We ran DFT-r2SCAN on Pd₈PtAl₂ [C2/m] and found that its bulk modulus is 183 GPa.